Formula	Symmetry	Method	Magnetic moment per atom [Bohr magnetons per atom]
RaNi2F6	P-31m	r2SCAN+U	0.00
Cr1 H2 O6 Pu1	P-1	r²SCAN	0.40
Y6AmO12	R-3	r²SCAN	0.16
cesium copper manganese iodide Cs2CuMnI6	I4/mmm	r2SCAN+U+rVV10	0.40
Y4GeSe2	Cmcm	r2SCAN+rVV10	0.00
KCu6Cl12	R-3	r2SCAN+rVV10	0.26
VCuZn intermetallic	I4mm	r²SCAN	0.00
La6MgCu2 intermetallic	Immm	r²SCAN	0.00
francium neptunium oxide FrNp3O9	P-1	r2SCAN+U	0.00
Tl2Co3Br8	C2/m	r2SCAN+U+rVV10	0.00
rubidium chromium hydride Rb3CrH6	Fm-3m	r²SCAN	0.00
Y8CoCu2	C2/m	r²SCAN	0.08
UIrPt4 intermetallic	F-43m	r²SCAN	0.04
Co2Ni3Ir	C2/m	r²SCAN	1.13
NiV4S8	P63/mmc	r²SCAN	0.00
Fe1 O1 Te1	Pmma	r2SCAN+rVV10	0.00
Ge2 K1 O9 V3	P63/mmc	r2SCAN+U	0.00
protactinium zirconium bromide PaZrBr5	P21/m	r2SCAN+rVV10	0.28
Fe1 Lu1 O6 Te1	P-31c	r2SCAN+U	0.00
sodium yttrium protactinium telluride Na2YPaTe4	P2/m	r2SCAN+rVV10	0.00
La4RhGa3 intermetallic	Pmm2	r²SCAN	0.05
Na2Cu3Ge4O12	P-1	r2SCAN+U	0.05
magnesium manganese selenide MgMn2Se4	Fd-3m	r²SCAN	1.14
yttrium gallium antimonide Y6GaSb2	P-62m	r2SCAN+rVV10	0.66